Within PET-OMat-S (machine-learned potential), intermetallic Ba6Sn3AlIn2 (Cm, #8) is found to have a formation energy per atom of -0.4 eV/atom.
Within optB88-vdW, ordered Mg1.5Zn1.5PdAu2 (Imm2, #44) (remark: doubtful: it includes the strain energy of another functional's geometry) is found to have a formation energy per atom of -0.5 eV/atom.
InAlGaN3 (Pmn21) was studied in PET-MAD-S 1.6+D3(BJ) (machine-learned potential), where its formation energy per atom equals -0.8 eV/atom.
intermetallic AgInSn3 (C2/m, #12) was studied in DFT-PBEsol, where its formation energy per atom equals 0.0 eV/atom.